DFT results

monoclinic zirconia [P2₁/c, #14], V_Zr center, charge -3, spin 1/2, about C1 symmetry, nucleus: Zr with 7 O at 2.04 to 2.29 Å, 2.06 Å from the atom with the most spin / PBEsol on HSE06 geometries (remark: this charge is never the stable one; the sign means little, as η is near 1) / ⁹¹Zr quadrupole coupling constant C_Q: 25.1 MHz